First-principles data

Crystal; Symmetry; System; Method; Result
LaCoB; P4/nmm; (001) surface; RPBE; "E_ads(H) from RPBE -0.59 eV; CO adsorption energy using the revised PBE functional of Hammer, Hansen and Nørskov -1.79 eV; RPBE adsorption energy difference ΔE_H − ΔE_CO 1.20 eV"
(101) C12Cd11N24Pd surface; C2/m; -; DFT-r2SCAN; surface energy 0.37 J/m²
Be2GeSiP4; I-4; -; DFT-HSE06; formation energy -0.40 eV/atom
K2O4SiZn; Pca21; -; a calculation of effective masses (r²SCAN on HSE06's structure, without spin-orbit coupling); "energy separation between the CBM and the opposite-spin conduction band edge 0.00 eV; interband spacing to the next-higher band at the electron band edge 1.10 eV; minimum splitting between the top two valence bands near the VBM 0.00 eV; smallest principal effective mass of holes 13.35 m_0; highest hole effective mass in any crystal direction 49.35 m_0; magnitude of the exchange splitting of the valence band edge 0.00 eV"